Simulation summary

[HSE06] CuAsTe3 (Cmc21): calculated smallest valence-to-conduction band gap at the same k-point = 0.513 eV
[r²SCAN] Zr2S3Se (Pmn21), sheet, 2 layers: calculated smallest valence-to-conduction band gap at the same k-point = 1.153 eV
[HSEsol] rhombohedral ordered In0.6Al0.4P0.6Sb0.4 (R3m, no. 160), (11-20) surface plane, slab thickness = 4.2 Å: calculated smallest valence-to-conduction band gap at the same k-point = 2.295 eV
[HISS] rhombohedral chromium sulfide CrS2 (R3m, no. 160), ultrathin sheet, 2-layer: calculated smallest valence-to-conduction band gap at the same k-point = 1.089 eV, directional harmonic mean hole mass ⟨1/mh*⟩⁻¹ = 0.507 mₑ